Simulation summary

| compound | case | theory | remark | Ru 3d5/2 binding energy (referenced to the Fermi level, calibrated to one measured line) [eV] | ΔBE(Ru 3d5/2) vs. the substrate peak [eV] | ΔBE_initial(Ru 3d5/2) vs. substrate peak [eV] | final-state relaxation term in BE(Ru 3d5/2) − BE(substrate Ru 3d5/2) [eV] |
|---|---|---|---|---|---|---|---|
| O(2×2)/Ru(0001) surface with hcp-site O at 1/4 ML coverage | surface Ru atom (bonded to 9 Ru, and to F of the adsorbate; 1.2 Å below the adsorbate-free surface's top heavy atom; one of 4 alike) beside the adsorbed product of the step WF6 → WF5* + F*, surface coverage 0.99 nm⁻² | r2SCAN ΔSCF on r2SCAN+rVV10 geometries | its lab check passed, but had no case like this; the product may have lower forms | 279.72 | -0.27 | -0.19 | -0.08 |